Computed values

Formula; Space group; System; Theory; Result
In2AlSb3; Cmc2_1, orthorhombic; H interstitial; the study of a defect (r²SCAN+rVV10, against HSE06's band edges); defect formation energy at mid-gap under the most favorable growth conditions 1.68 eV
MgCd3Sb8Si2Br16; P3m1, trigonal; -; r²SCAN+rVV10; average volume per atom 32.9 Å³ per atom
BaZnAs2; Pnma, orthorhombic; -; HSE06; theoretical electronic band gap 0.00 eV
CaMn3O4; Pm-3m, cubic; -; r²SCAN+U; compression modulus 147 GPa